1. aqueous conversion of [SiF3(OH)(H2O)] (trigonal bipyramidal, singlet) to [SiF3(OH)(H2O)2] (octahedral, singlet), mass-balanced with liquid-phase water: PBE0-D3(BJ)/SMD//B3LYP-D4 with no outer waters (remark: not checked against measurements) standard Gibbs energy change at 25 °C 25.7 kJ/mol
2. the aqueous conversion of [TiO(C2O4)(OH)2]²⁻ (distorted square pyramidal, singlet, ligand bound by 2 carboxyl O) to [Ti(C2O4)(OH)4]²⁻ (octahedral, singlet, ligand bound by 2 carboxyl O), balanced by liquid water; ligand, in any protonation state: oxalate: LC-ωPBE-D3(BJ)/SMD//B3LYP-D4 with no outer waters (remark: not checked against measurements) standard Gibbs energy change at 25 °C 20.3 kJ/mol
3. the aqueous conversion of [Mn(HO2)(H2O)5]⁺ (octahedral, sextet, ligand bound by 1 O, protonated at O) to [Mn(H2O2)(OH)(H2O)3]⁺ (trigonal bipyramidal, sextet, ligand bound by 1 OH, protonated at O and coordinated O), balanced by liquid water; ligand, in any protonation state: peroxide: PBE0-D3(BJ)/SMD//B3LYP-D4 with no outer waters (remark: not checked against measurements) standard Gibbs energy change at 25 °C 10.5 kJ/mol
4. aqueous conversion of [Ni(C7H5O2)(H2O)5]⁺ (octahedral, triplet, ligand bound by 1 carboxyl O) to [Ni(C7H5O2)(H2O)4]⁺ (octahedral, triplet, ligand bound by 2 carboxyl O), balanced by liquid water; ligand, in any protonation state: benzoate: PBE0-D3(BJ)/SMD//B3LYP-D4 with no outer waters (remark: not checked against measurements) standard Gibbs energy change at 25 °C 8.4 kJ/mol
5. aqueous conversion of [Ta(C7H3NO4)(OH)3(H2O)] (pentagonal bipyramidal, singlet, ligand bound by 2 carboxyl O and 1 ring N) to [Ta(C7H3NO4)(OH)3] (octahedral, singlet, ligand bound by 2 carboxyl O and 1 ring N), balanced by liquid water; ligand, in any protonation state: dipicolinate: r2SCAN-D4/SMD//B3LYP-D4 with no outer waters (remark: not checked against measurements) standard Gibbs energy change at 25 °C 23.0 kJ/mol
6. aqueous conversion of [CeCl(H2O)7]²⁺ (dodecahedral, doublet) to [CeCl(H2O)8]²⁺ (capped square antiprismatic, doublet), mass-balanced with liquid-phase water: r2SCAN-D4/SMD//B3LYP-D4 with no outer waters (remark: not checked against measurements; Ce's f orbital was held fixed, which can move it by several kJ/mol) standard Gibbs energy change at 25 °C -2.6 kJ/mol
7. the aqueous conversion of [Cu(C4H4O6)(H2O)3] (octahedral, doublet, ligand bound by 1 alcohol OH and 2 carboxyl O, protonated at alcohol O and coordinated alcohol O) to [Cu(C4H4O6)(H2O)2] (square pyramidal, doublet, ligand bound by 1 alcohol OH and 2 carboxyl O, protonated at alcohol O and coordinated alcohol O), balanced by liquid water; ligand, in any protonation state: L-tartrate: LC-ωPBE-D3(BJ)/SMD//B3LYP-D4 with no outer waters (remark: not checked against measurements) standard Gibbs energy change at 25 °C -1.5 kJ/mol
8. the aqueous conversion of [Cu(C3H4N2)(H2O)3]⁺ (roughly seesaw, singlet, ligand bound by 1 ring N, protonated at ring N) to [Cu(C3H4N2)(H2O)2]⁺ (T-shaped, singlet, ligand bound by 1 ring N, protonated at ring N), balanced by liquid water; ligand, in any protonation state: pyrazole: PBE0-D3(BJ)/SMD//B3LYP-D4 with no outer waters (remark: not checked against measurements) standard Gibbs energy change at 25 °C -8.8 kJ/mol
9. aqueous conversion of [CaCl(H2O)6]⁺ (pentagonal bipyramidal, singlet) to [CaCl(H2O)5]⁺ (octahedral, singlet), mass-balanced with liquid-phase water: r2SCAN-D4/SMD//B3LYP-D4 with no outer waters (remark: not checked against measurements) standard Gibbs energy change at 25 °C -1.3 kJ/mol
10. the aqueous conversion of [Cu(C3H2O4)(H2O)3] (square pyramidal, doublet, ligand bound by 2 carboxyl O) to [Cu(C3H2O4)(H2O)2] (square planar, doublet, ligand bound by 2 carboxyl O), balanced by liquid water; ligand, in any protonation state: malonate: PBE0-D3(BJ)/SMD//B3LYP-D4 with no outer waters (remark: not checked against measurements) standard Gibbs energy change at 25 °C 2.7 kJ/mol
11. aqueous conversion of [Zn(C2H5O7P2)(H2O)4]⁻ (octahedral, singlet, ligand bound by 2 phosphoryl O, protonated at alcohol O and phosphoryl O) to [Zn(C2H5O7P2)(H2O)3]⁻ (trigonal bipyramidal, singlet, ligand bound by 2 phosphoryl O, protonated at alcohol O and phosphoryl O), balanced by liquid water; ligand, in any protonation state: 1-hydroxyethane-1,1-diphosphonate: PBE0-D3(BJ)/SMD//B3LYP-D4 with no outer waters (remark: not checked against measurements) standard Gibbs energy change at 25 °C 3.6 kJ/mol
12. aqueous conversion of [CeCl(OH)(H2O)6]⁺ (dodecahedral, doublet) to [CeCl(OH)(H2O)4]⁺ (octahedral, doublet), mass-balanced with liquid-phase water: LC-ωPBE-D3(BJ)/SMD//B3LYP-D4 with no outer waters (remark: not checked against measurements) standard Gibbs energy change at 25 °C -1.0 kJ/mol
13. aqueous conversion of [Cu(CHO2)(H2O)2] (distorted T-shaped, singlet, ligand bound by 1 carboxyl O) to [Cu(CHO2)(H2O)] (linear, singlet, ligand bound by 1 carboxyl O), balanced by liquid water; ligand, in any protonation state: formate: PBE0-D3(BJ)/SMD//B3LYP-D4 with no outer waters (remark: not checked against measurements) standard Gibbs energy change at 25 °C -7.3 kJ/mol
14. aqueous conversion of [Hg(C2H8N2)(H2O)3]²⁺ (distorted square pyramidal, singlet, ligand bound by 2 amine N) to [Hg(C2H9N2)(OH)(H2O)]²⁺ (T-shaped, singlet, ligand bound by 1 amine N, protonated at amine N), balanced by liquid water; ligand, in any protonation state: ethylenediamine: ωB97M-V/SMD//B3LYP-D4 with no outer waters (remark: not checked against measurements) standard Gibbs energy change at 25 °C -8.5 kJ/mol
15. aqueous conversion of [Bi(C6H5N3)(OH)(H2O)6]²⁺ (distorted dodecahedral, singlet, ligand bound by 1 ring N, protonated at ring N) to [Bi(C6H5N3)(OH)(H2O)4]²⁺ (pentagonal pyramidal, singlet, ligand bound by 1 ring N, protonated at ring N), balanced by liquid water; ligand, in any protonation state: benzotriazole: r2SCAN-D4/SMD//B3LYP-D4 with no outer waters (remark: not checked against measurements) standard Gibbs energy change at 25 °C -17.2 kJ/mol
16. aqueous conversion of [CaCl(H2O)6]⁺ (pentagonal bipyramidal, singlet) to [CaCl(H2O)7]⁺ (square antiprismatic, singlet), mass-balanced with liquid-phase water: ωB97M-V/SMD//B3LYP-D4 with 12 explicit outer waters and a learned potential's vibrations (remark: not checked against measurements; unsure by about 10 kJ/mol) standard Gibbs energy change at 25 °C 0.0 kJ/mol
17. aqueous conversion of [In(CH2N5)(CH3N5)(OH)(H2O)3]⁺ (octahedral, singlet, ligand bound by 2 ring N, protonated at ring N) to [In(CH3N5)2(OH)2(H2O)2]⁺ (octahedral, singlet, ligand bound by 2 ring N, protonated at ring N ×2), balanced by liquid water; ligand, in any protonation state: 5-aminotetrazolate: ωB97M-V/SMD//B3LYP-D4 with 12 explicit outer waters and a learned potential's vibrations (remark: not checked against measurements; unsure by about 10 kJ/mol) standard Gibbs energy change at 25 °C 8.0 kJ/mol
18. aqueous conversion of [WO(C6H4O2)(C6H5O2)(OH)] (distorted octahedral, singlet, ligand bound by 3 phenolic O and 1 phenolic OH, protonated at coordinated phenolic O) to [WO(C6H4O2)(C6H5O2)(OH)(H2O)] (octahedral, singlet, ligand bound by 3 phenolic O, protonated at phenolic O), balanced by liquid water; ligand, in any protonation state: catecholate: LC-ωPBE-D3(BJ)/SMD//B3LYP-D4 with no outer waters (remark: not checked against measurements) standard Gibbs energy change at 25 °C 15.0 kJ/mol
19. the aqueous conversion of [Ni(C3H5NO2S)(H2O)3] (octahedral, triplet, ligand bound by 1 amine N, 1 carboxyl O and 1 thiol S) to [Ni(C3H5NO2S)(H2O)4] (octahedral, triplet, ligand bound by 1 amine N and 1 thiol S), balanced by liquid water; ligand, in any protonation state: L-cysteinate: PBE0-D3(BJ)/SMD//B3LYP-D4 with no outer waters (remark: not checked against measurements) standard Gibbs energy change at 25 °C 14.4 kJ/mol
20. aqueous conversion of [Co(HO2)2(H2O)3] (trigonal bipyramidal, quartet, ligand bound by 2 O, protonated at O ×2) to [Co(HO2)2(H2O)2] (tetrahedral, quartet, ligand bound by 2 O, protonated at O ×2), balanced by liquid water; ligand, in any protonation state: peroxide: r2SCAN-D4/SMD//B3LYP-D4 with no outer waters (remark: not checked against measurements) standard Gibbs energy change at 25 °C 20.3 kJ/mol
21. aqueous conversion of [In(C2H5O7P2)(OH)(H2O)3]⁻ (octahedral, singlet, ligand bound by 2 phosphoryl O, protonated at alcohol O and phosphoryl O) to [In(C2H6O7P2)(OH)2(H2O)3]⁻ (pentagonal bipyramidal, singlet, ligand bound by 2 phosphoryl O, protonated at alcohol O and phosphoryl O ×2), balanced by liquid water; ligand, in any protonation state: 1-hydroxyethane-1,1-diphosphonate: PBE0-D3(BJ)/SMD//B3LYP-D4 with no outer waters (remark: not checked against measurements) standard Gibbs energy change at 25 °C 39.5 kJ/mol
22. aqueous conversion of [Cr(H2O)6]²⁺ (octahedral, quintet) to [Cr(H2O)4]²⁺ (square planar, quintet), mass-balanced with liquid-phase water: LC-ωPBE-D3(BJ)/SMD//B3LYP-D4 with no outer waters (remark: not checked against measurements) standard Gibbs energy change at 25 °C 10.5 kJ/mol
23. aqueous conversion of [Mn(C2H2N3)(H2O)5]⁺ (octahedral, sextet, ligand bound by 1 ring N) to [Mn(C2H2N3)(H2O)4]⁺ (trigonal bipyramidal, sextet, ligand bound by 1 ring N), balanced by liquid water; ligand, in any protonation state: 1,2,4-triazole: r2SCAN-D4/SMD//B3LYP-D4 with no outer waters (remark: not checked against measurements) standard Gibbs energy change at 25 °C 12.1 kJ/mol
24. aqueous conversion of [Ga(C3H3O4)(H2O)5]²⁺ (octahedral, singlet, ligand bound by 1 carboxyl O, protonated at carboxyl O) to [Ga(C3H3O4)(H2O)4]²⁺ (octahedral, singlet, ligand bound by 2 carboxyl O, protonated at carboxyl O), balanced by liquid water; ligand, in any protonation state: malonate: r2SCAN-D4/SMD//B3LYP-D4 with no outer waters (remark: not checked against measurements) standard Gibbs energy change at 25 °C 8.7 kJ/mol
25. aqueous-phase transformation of octahedral [GeF5(H2O)]⁻ (S = 0) into trigonal bipyramidal [GeF5]⁻ (S = 0), mass-balanced with liquid-phase water: r2SCAN-D4/SMD//B3LYP-D4 with no outer waters (remark: not checked against measurements) standard Gibbs energy change at 25 °C 20.2 kJ/mol
26. aqueous conversion of [RuF4(OH)(H2O)]⁻ (octahedral, triplet) to [RuF4(OH)(H2O)]⁻ (octahedral, singlet): ωB97M-V/SMD//B3LYP-D4 with no outer waters (remark: not checked against measurements) standard Gibbs energy change at 25 °C 70.7 kJ/mol
27. aqueous conversion of [Fe(C3H5NO2S)(H2O)3]⁺ (octahedral, sextet, ligand bound by 1 amine N, 1 carboxyl O and 1 thiol S) to [Fe(C3H6NO2S)(OH)(H2O)2]⁺ (trigonal bipyramidal, sextet, ligand bound by 1 carboxyl O and 1 thiol S, protonated at amine N), balanced by liquid water; ligand, in any protonation state: L-cysteinate: r2SCAN-D4/SMD//B3LYP-D4 with no outer waters (remark: not checked against measurements; a ligand is largely a radical, so the oxidation state is only formal) standard Gibbs energy change at 25 °C 18.7 kJ/mol
28. aqueous conversion of [Cu(NO3)(OH)(H2O)3] (square pyramidal, doublet, ligand bound by 1 O) to [Cu(NO3)(OH)(H2O)2] (square planar, doublet, ligand bound by 1 O), balanced by liquid water; ligand, in any protonation state: nitrate: LC-ωPBE-D3(BJ)/SMD//B3LYP-D4 with no outer waters (remark: not checked against measurements) standard Gibbs energy change at 25 °C -0.3 kJ/mol
29. aqueous conversion of [WO(O2)2(OH)2]²⁻ (pentagonal bipyramidal, singlet, ligand bound by 4 O) to [WO2(O2)2]²⁻ (pentagonal pyramidal, singlet, ligand bound by 4 O), balanced by liquid water; ligand, in any protonation state: peroxide: ωB97M-V/SMD//B3LYP-D4 with 12 explicit outer waters and a learned potential's vibrations (remark: not checked against measurements; unsure by about 10 kJ/mol) standard Gibbs energy change at 25 °C 38.0 kJ/mol
30. the aqueous conversion of [WO(O2)2(H2O)2] (distorted pentagonal bipyramidal, singlet, ligand bound by 4 O) to [WO(O2)2(H2O)] (pentagonal pyramidal, singlet, ligand bound by 4 O), balanced by liquid water; ligand, in any protonation state: peroxide: PBE0-D3(BJ)/SMD//B3LYP-D4 with no outer waters (remark: not checked against measurements) standard Gibbs energy change at 25 °C 7.6 kJ/mol
31. aqueous conversion of [Al(C2H5O7P2)(OH)(H2O)3]⁻ (octahedral, singlet, ligand bound by 2 phosphoryl O, protonated at alcohol O and phosphoryl O) to [Al(C2H6O7P2)(OH)2(H2O)2]⁻ (octahedral, singlet, ligand bound by 2 phosphoryl O, protonated at alcohol O and phosphoryl O ×2), balanced by liquid water; ligand, in any protonation state: 1-hydroxyethane-1,1-diphosphonate: PBE0-D3(BJ)/SMD//B3LYP-D4 with no outer waters (remark: not checked against measurements) standard Gibbs energy change at 25 °C 1.7 kJ/mol
32. the aqueous conversion of [In(C3H7NO2)(OH)(H2O)4]²⁺ (octahedral, singlet, ligand bound by 1 carboxyl O, protonated at amine N) to [In(C3H6NO2)(H2O)4]²⁺ (octahedral, singlet, ligand bound by 1 amine N and 1 carboxyl O), balanced by liquid water; ligand, in any protonation state: β-alaninate: r2SCAN-D4/SMD//B3LYP-D4 with no outer waters (remark: not checked against measurements) standard Gibbs energy change at 25 °C 7.3 kJ/mol